Computed values

crystal  space group  case  theory  theoretical band gap [eV]
ordered Ba₀.₈Sr₀.₂O  I4/m  +1.12% shear strain between [110] and [001]  r2SCAN+D4  2.51